Calculated properties

Formula  Space group  Case  Method  Remark  E_surf [J m-2]
BaLaCuS3  P21/m  (010) surface, 6.1 Å film  BEEF-vdW  doubtful: it includes the strain energy of another functional's geometry  0.77
CrRuIrGa  F-43m, No. 216  (110) surface, 4.2 Å thick film  BEEF-vdW  not the ground state; doubtful: it includes the strain energy of another functional's geometry  2.12
AgSn5  Cmmm, No. 65  (010) surface, 22.0 Å thick film  WC  doubtful: it includes the strain energy of another functional's geometry  0.47
ZrNi2Sn  Fm-3m, No. 225  (110) surface, 6.6 Å thick film  HSE06  doubtful: it includes the strain energy of another functional's geometry  1.70
Pt2CuGa  I4/mmm  (100) surface, 4.0 Å film  r²SCAN  -  1.80
Ti3Au4Al  I4/mmm, No. 139  (100) surface, 11.0 Å thick film  PET-OMat-S (machine-learned potential)  -  1.31
Ni2SeTe2  P-1, No. 2  (001) surface, 9.9 Å thick film  r²SCAN  doubtful: the cells may differ in a second way, such as a distortion that only some of them made, so their differences needn't come from the stated change  0.05
CaNi4Si2  P4_2/mnm, No. 136  (001) surface, 9.0 Å thick film  GGA-PBEsol  -  2.07
ScAl2Si2  P-3m1, No. 164  (11-20) surface, 10.3 Å thick film  GGA-PBEsol  -  1.21
FePt5  P-62m  (10-10) surface, 12.4 Å film  r²SCAN  -  2.13
VPd2  Immm, No. 71  (100) surface, 12.1 Å thick film  SevenNet-0 (machine-learned potential)  -  1.73
Ga3P2As  Cc  (010) surface, 5.8 Å film  HSE06  -  0.82
HfTiB4  I-4m2, No. 119  (100) surface, 8.0 Å thick film  SCAN  doubtful: it includes the strain energy of another functional's geometry  3.81
ZrTiFe2  P4/mmm, No. 123  (110) surface, 8.5 Å thick film  EAM (force field)  -  2.13
PdTl2F6  P-3m1, No. 164  (10-10) surface, 10.2 Å thick film  r²SCAN  -  0.19
ScRu2Ga2  P4/mbm, No. 127  (100) surface, 7.0 Å thick film  r²SCAN+SOC  doubtful: it includes the strain energy of another functional's geometry  2.12